DFT results

According to DD-r²SCAN, arsenic on the silicon site (AsSi) in beta-Si$_3$N$_4$ (μ$_{tot}$(q = -2) = 1 μB, μ$_{tot}$(q = -3) = 0 μB) (remark: it has rearranged away from the named sites; one charge is never the lowest (negative U); such values missed their lab check) has an emission FWHM at 0 K for hole capture in charge state -3 of 0.58 eV. At the HISS level, carbon in an interstitial position (C$_{\mathrm{i}}$) in wurtzite AlN (N↑ − N↓ equivalent to 1 μB at q = -1 and 0 μB at q = -2, higher-lying local minimum at q = -2) (remark: such values missed their lab check) shows an emission FWHM at 0 K for hole capture in charge state -2 of 0.58 eV. According to r²SCAN, osmium on the hafnium site (OsHf) in monoclinic HfO$_2$ (μ$_{tot}$(q = 0) = 2 μB, μ$_{tot}$(q = -1) = 1 μB) (remark: the host also self-traps holes; such values missed their lab check) has an emission FWHM at 0 K for hole capture in charge state -1 of 0.49 eV. According to HSE, the hydrogen–phosphorus complex (H$_{\mathrm{i}}$–P$_{\mathrm{Si}}$) in 4H-SiC (Si(h) site, total magnetization 1 μ_B (q = +1) and 0 μ_B (q = 0), metastable structure at q = 0) (remark: one charge is never the lowest (negative U); such values missed their lab check) has a PL FWHM (0 K, electron capture, initial charge +1) of 0.40 eV and an emission FWHM at 0 K for hole capture in charge state 0 of 0.45 eV. At the HSE level, copper on the gallium site (CuGa) in wurtzite GaN [P6$_3$mc, #186] (μ$_{tot}$(q = -1) = 1 μB, μ$_{tot}$(q = -2) = 0 μB) (remark: such values missed their lab check) shows an emission FWHM at 0 K for hole capture in charge state -2 of 0.42 eV. At the HISS level, mercury on the zirconium site (HgZr) in monoclinic ZrO$_2$ (μ$_{tot}$(q = -3) = 1 μB, μ$_{tot}$(q = -4) = 0 μB) (remark: one charge is never the lowest (negative U); it has rearranged away from the named sites; the host also self-traps holes; such values missed their lab check) shows an emission FWHM at 0 K for hole capture in charge state -4 of 0.46 eV. According to r²SCAN, the hydrogen–arsenic complex (H$_{\mathrm{i}}$–As$_{\mathrm{Si}}$) in α-quartz SiO$_2$ [P3$_2$21, #154] (N↑ − N↓ equivalent to 1 μB at q = -1 and 0 μB at q = -2, higher-lying local minimum at q = -1) (remark: one charge is never the lowest (negative U); the pair isn't bound at some charges; such values missed their lab check) has an emission FWHM at 0 K for hole capture in charge state -2 of 0.60 eV. At the HISS level, bromine on the oxygen site (BrO) in corundum (Al$_2$O$_3$) (μ$_{tot}$(q = +3) = 2 μB, μ$_{tot}$(q = +2) = 1 μB) (remark: one charge is never the lowest (negative U); the spin is unsure; such values missed their lab check) shows a PL FWHM (0 K, electron capture, initial charge +3) of 0.75 eV. At the HSE level, a vacancy of Ge next to interstitial H in diamond-cubic Ge [Fd-3m] (net spin 0 μB at charge -1 and 1 μB at charge -2) (remark: the spin is unsure; such values missed their lab check) shows a PL FWHM (0 K, electron capture, initial charge -1) of 0.07 eV and an emission FWHM at 0 K for hole capture in charge state -2 of 0.04 eV. At the r²SCAN level, a vacancy on the silicon sublattice (VSi) in sinoite (Si$_2$N$_2$O) (μ$_{tot}$(q = -3) = 1 μB, μ$_{tot}$(q = -4) = 0 μB) (remark: an unsure charge correction; such values missed their lab check) shows a PL FWHM (0 K, electron capture, initial charge -3) of 0.59 eV and an emission FWHM at 0 K for hole capture in charge state -4 of 0.53 eV. According to HSE, zinc in an interstitial position (Zn$_{\mathrm{i}}$) in diamond cubic Si (μ$_{tot}$(q = +1) = 1 μB, μ$_{tot}$(q = 0) = 0 μB) (remark: such values missed their lab check) has a PL FWHM (0 K, electron capture, initial charge +1) of 0.04 eV and an emission FWHM at 0 K for hole capture in charge state 0 of 0.04 eV. According to r²SCAN, a carbon vacancy (VC) in cubic C [Fd$\bar{3}$m, #227] (N↑ − N↓ equivalent to 2 μB at q = 0 and 3 μB at q = -1, higher-lying local minimum at q = 0) (remark: such values missed their lab check) has a PL FWHM (0 K, electron capture, initial charge 0) of 0.20 eV and an emission FWHM at 0 K for hole capture in charge state -1 of 0.22 eV. At the HSE level, an oxygen divacancy (VO–VO) in β-Ga$_2$O$_3$ (3-fold Ga-coordinated O site (mean distance 1.87 Å) and 3-fold Ga-coordinated O site (mean distance 1.87 Å), total magnetic moment 1 μB for q = +1 and 0 μB for q = 0, metastable configuration for q = +1) (remark: one charge is never the lowest (negative U); such values missed their lab check) shows a PL FWHM (0 K, electron capture, initial charge +1) of 0.54 eV. At the DD-r²SCAN level, gold on the gallium site (AuGa) in 3C-GaP (μ$_{tot}$(q = +1) = 3 μB, μ$_{tot}$(q = 0) = 2 μB) (remark: the spin is unsure; such values missed their lab check) shows a PL FWHM (0 K, electron capture, initial charge +1) of 0.13 eV. At the HSE level, vanadium in an interstitial position in zinc blende SiGe [F$\bar{4}$3m, #216] (alloy with ordered site occupancy, spin-only moment 2 μ_B at charge state +1, 1 μ_B at charge state 0, higher-energy metastable configuration at charge state +1) (remark: a lower electronic state was found; the spin is unsure; such values missed their lab check) shows an emission FWHM at 0 K for hole capture in charge state 0 of 0.10 eV. According to HISS, the vacancy–silicon complex (VO–SiGa) in monoclinic indium gallium zinc oxide InGaZnO$_4$ [P2/m, #10] (ordered-cation cell, O site, neighbours 1 Ga + 3 In, d$_{avg}$ = 2.15 Å, M = 1 μB (q = +2), M = 0 μB (q = +1), metastable at q = +1) (remark: one charge is never the lowest (negative U); the pair isn't bound at some charges; such values missed their lab check) has an emission FWHM at 0 K for hole capture in charge state +1 of 0.47 eV. According to HSE, cobalt on the hafnium site (CoHf) in monoclinic hafnium zirconium oxide HfZrO$_4$ [Pc, #7] (μ$_{tot}$(q = -2) = 3 μB, μ$_{tot}$(q = -3) = 2 μB) (remark: the host also self-traps holes; such values missed their lab check) has an emission FWHM at 0 K for hole capture in charge state -3 of 0.49 eV.